Ba2ZrTeO6 in Fm-3m
functional: HSE06
computed bandgap energy: 3.13 eV

LiBF4 in Cmcm
functional: r2SCAN+rVV10
computed bandgap energy: 9.87 eV

ThGe4S6 in P-1
functional: DD-RSH-CAM with spin-orbit coupling
computed bandgap energy: 2.22 eV

ZnGa4ON4 in P63mc
functional: HSE06
computed bandgap energy: 2.64 eV

LiSr6Ga6TaO18 in R-3, start: r²SCAN
functional: GW (G0W0@r2SCAN)
computed bandgap energy: 6.12 eV

LiFeP (lithium iron phosphide) in P4/nmm
functional: r2SCAN
computed bandgap energy: 0.00 eV

Ag2AlBO4 in I-4
functional: HSE06
computed bandgap energy: 2.48 eV

InGa2Ta3N8 (indium gallium tantalum nitride) in R-3m
functional: r2SCANh
computed bandgap energy: 0.60 eV

CsBi(CO3)2 in P21
functional: HSE06
computed bandgap energy: 5.58 eV

cubic BaPbO3 in Pm-3m
functional: r2SCAN
computed bandgap energy: 0.00 eV

Ba2TiNbO6 (barium titanium niobium oxide) in Fm-3m
functional: r2SCAN+rVV10
computed bandgap energy: 0.00 eV

AuRhS2 (gold rhodium sulfide) in Pmmm
functional: HSE06
computed bandgap energy: 0.00 eV